| crystal | space group | method | energy of formation [eV per atom] |
|---|---|---|---|
| GdSbS | P4/nmm | r²SCAN | -1.61 |